Computed values

Task: estimate the HSE06 result for the neutral Va<sub>Se</sub> defect (site 1 of 4) in rhombohedral ordered CdS<sub>0.5</sub>Se<sub>0.5</sub> (R3m, no. 160) (48-atom host supercell, chemical potentials taken from the elemental phases) (remark: doubtful: it includes the strain energy of another functional's geometry).
Answer: defect formation enthalpy ΔH<sub>f</sub> 2.91 eV

Q: What does PET-MAD-S 1.6+D3(BJ) (machine-learned potential) give for a neutral S-on-Pt antisite in TiPtS4 (P-3m1) (36-atom cell, from the pure elements)?
A: The defect formation enthalpy ΔH<sub>f</sub> is 2.61 eV.